Computed values

When B2 Co3 Ta1 (space group P2_1/m) is calculated with r2SCAN, the formation energy is -0.3 eV atom⁻¹.
We ran r2SCAN on Fe2 Pt1 (space group I4_1/amd) and found that its formation energy is -0.2 eV atom⁻¹.